Computed values

optB86b-vdW predicts that BaCaSn in P63/mmc, hexagonal has a theoretical density of 4.60 g/cm3, an energy relative to competing phases of 74 meV/atom and a density of states at the Fermi level of 0.13 per eV per atom.